Crystal  Symmetry  System  Functional  Remark  Result
LaIrIn2  Cmcm  r2SCAN structure, axes a < c < b  hybrid DFT (HSE06)  -  mean Fermi velocity 6.35 ×10⁵ m/s
bare (111)-oriented copper surface  -  F atom (bonded to I, and to Cu of the surface; F-I 2.01 Å, F-surface Cu 2.27 Å; one of 2 alike) of intact adsorbed IF5, θ = 1.14 nm⁻²  r2SCAN+rVV10  partly dissociated, with a bond stretched by over 18%  height above the adsorbate-free surface's top heavy atom 2.3 Å
Al7BN8  Cm, no. 8  H replacing N (H_N), chemically ordered alloy, host site 2a with 1 B/3 Al coordination, d_avg = 1.83 Å  G₀W₀@r2SCAN + r2SCAN relaxation energies  the host's gap may be too narrow; not converged with the cell's size; not checked against measurements  transition level above valence band (+2/0) 3.26 eV
amorphous In-Ga oxide (In:Ga = 1:5)  -  In atom (neighbours O at 2.06, 2.11, 2.15, 2.17 and 2.29 Å; nearest metal Ga at 3.15 Å; 2.58 Å from the defect) at an O vacancy (charge +1; the missing O was bonded to 1 In and 2 Ga; nearest metals Ga at 1.5 Å, Ga at 2.5 Å, In at 2.6 Å, In at 3.4 Å and Ga at 3.6 Å)  HSE06 on r2SCAN geometries  a learned potential made the glass; this form is never the stable one in HSE06  net s spin on the atom (in its PAW sphere) 0.005 electrons; net p spin on the atom (in its PAW sphere) 0.003 electrons; net d spin on the atom (in its PAW sphere) 0.002 electrons